According to PBEsol, orthorhombic Al₆NiCu₅ (space group Cmmm) has a calculated band gap of 0.00 eV.